Simulation summary

compound  space group  theory  result
Rb2BaOsO6  R-3  r2SCAN + spin-orbit coupling  valence spin splitting 0.00 meV; valence spin splitting coefficient α 0.00 eV Å; conduction spin splitting 0.00 meV; conduction spin splitting coefficient α 0.00 eV Å
BaCu6Ge2S8  Pbcm  r2SCAN + spin-orbit coupling  valence spin splitting 0.00 meV; valence spin splitting coefficient α 0.00 eV Å; conduction spin splitting 0.00 meV; conduction spin splitting coefficient α 0.00 eV Å
CsHgNbCl6  P312  r2SCAN + spin-orbit coupling  valence spin splitting 4 meV; conduction spin splitting 29 meV; conduction spin splitting coefficient α 0.17 eV Å
Ge4SiS6  Cc  r2SCAN + spin-orbit coupling  valence spin splitting 23 meV; conduction spin splitting 4 meV
Ta2Ni3Se8  Pbam  r2SCAN + spin-orbit coupling  valence spin splitting 0.00 meV; valence spin splitting coefficient α 0.00 eV Å; conduction spin splitting 0.00 meV; conduction spin splitting coefficient α 0.00 eV Å
FrPb(CO3)F  P-6m2  r2SCAN + spin-orbit coupling  valence spin splitting 11 meV; conduction spin splitting 320 meV
ZrCl4 (zirconium chloride)  Pca2_1  r2SCAN + spin-orbit coupling  valence spin splitting 5 meV; valence spin splitting coefficient α 0.06 eV Å; conduction spin splitting 0.00 meV
RaSr2MgSi2O8  P-3m1  r2SCAN + spin-orbit coupling  valence spin splitting 0.00 meV; valence spin splitting coefficient α 0.00 eV Å; conduction spin splitting 0.00 meV; conduction spin splitting coefficient α 0.00 eV Å